Calculated properties

Within r2SCAN with spin–orbit coupling, NaMgBr2Cl (Cmcm, orthorhombic) is found to have a VB spin splitting of 0.00 meV, a valence-band linear Rashba/Dresselhaus spin-splitting coefficient of 0.00 eV Å, a conduction band spin-splitting energy of 0.00 meV and a conduction-band spin-splitting coefficient α of 0.00 eV Å.

AgBSe2 (I-42d, tetragonal) was studied in r2SCAN with spin–orbit coupling, where its VB spin splitting equals 55 meV, its valence-band linear Rashba/Dresselhaus spin-splitting coefficient equals 0.61 eV Å and its conduction band spin-splitting energy equals 0.00 meV.

Ca2WO5 (C2, monoclinic) was studied in r2SCAN with spin–orbit coupling, where its VB spin splitting equals 0.00 meV, its conduction band spin-splitting energy equals 78 meV and its conduction-band spin-splitting coefficient α equals 0.32 eV Å.

Ca2Al3O5(OH)3 (Cmce, orthorhombic) was studied in r2SCAN with spin–orbit coupling, where its VB spin splitting equals 0.00 meV, its valence-band linear Rashba/Dresselhaus spin-splitting coefficient equals 0.00 eV Å, its conduction band spin-splitting energy equals 0.00 meV and its conduction-band spin-splitting coefficient α equals 0.00 eV Å.